Crystal  Space group  System  Method  Result  measured
B-site ordered inverse spinel Fe2NiO4  P4122  -  r²SCAN+U  shear modulus 75 GPa; Young's modulus 201 GPa  Fe2NiO4 (Fd-3m): shear modulus 73.4 GPa (polycrystal, 298 K), Young's modulus 180 GPa
RuSbAs  P212121  -  r²SCAN  volume 19.1 Å³ per atom  -
CoRhZnTe  P-4m2  -  r²SCAN  largest atomic moment 1.69 μB; magnetisation 0.00 T; size of the spin polarisation at Fermi level 0.00 %; lead of parallel spins over the best other order -46 meV per magnetic atom  -
ordered Ba0.5Ca0.5O  Pnma  -  HSE06  computed band gap 4.26 eV  -
K2SrSnO4  I-4  -  HSE06  energy of formation -1.86 eV per atom  -
MoSb2S  P-1  (101) surface, slab: large  r²SCAN  adsorption energy of H by r2SCAN -0.15 eV; adsorption energy of OH by r2SCAN -0.09 eV; adsorption energy of H less that of OH by r2SCAN -0.06 eV  -
CoGaGe3Ni3  Pm  -  r²SCAN  volume 13.2 Å³ per atom  -
Co28Al  I-43m  -  r²SCAN  largest atomic moment 1.97 μB; magnetisation 1.84 T; size of the spin polarisation at Fermi level 56 %; lead of parallel spins over the best other order 127 meV per magnetic atom  -
Cs8PdI6  I4/mmm  (103) surface  r²SCAN+rVV10  surface energy 0.24 J/m²  -
BCU  Cmcm  -  PBEsol  computed band gap 0.00 eV  -
NiHg3  Cmmm  -  r²SCAN  computed band gap 0.00 eV  -
Br3PtS4SbSi  P-1  -  HSE06  computed band gap 2.17 eV  -
Cu2LiS4Sb  I-4  -  HSE06+D3  net moment 0.00 μB per atom  -
La3O6Sc  R-3  H(i)  r²SCAN, against HSE06's band edges  defect's donor level, below the conduction-band bottom 2.20 eV; defect's deepest level, from the nearer band edge 2.20 eV; defect's acceptor level, above the valence-band top 3.44 eV; formation energy of interstitial H⁺ at the valence-band top, from H2 gas -1.92 eV  -
BaLa3Sb3  R3c  -  r²SCAN+rVV10  computed band gap 0.00 eV  -
double perovskite Ba2LuNbO6  -  -  r²SCAN  energy of formation -3.41 eV per atom  -
Al3Cu26PtSc6  P-4m2  -  r²SCAN  density 7.54 g/cm³; energy above competing phases 5 meV/atom; cohesive energy 4.23 eV/atom; states at Fermi level 0.50 per eV per atom  -
pyrochlore Ce2La2O7  -  -  r²SCAN+rVV10  lowest optical vibration at Γ 80 cm⁻¹; highest vibration at Γ, with the longitudinal shift 646 cm⁻¹  -
Al9Ir3Y2  Cmcm  (010) surface  r²SCAN  work function 3.54 eV  -
Co16Si15P  R3  -  r²SCAN  volume 10.5 Å³ per atom  -
post-perovskite CaO3Pt  -  (011) surface  r²SCAN+rVV10  surface energy 1.83 J/m²  -
Pt3Ru4  R-3m  -  r²SCAN  density 16.36 g/cm³; energy above competing phases 52 meV/atom; cohesive energy 6.01 eV/atom; states at Fermi level 1.25 per eV per atom  -
Ag2GeIn2Se6  Cc  -  r²SCAN+rVV10  density 5.73 g/cm³; energy above competing phases 7 meV/atom; cohesive energy 3.34 eV/atom  -
CdInRhZr7  P4/mmm  -  r²SCAN  net moment 0.00 μB per atom  -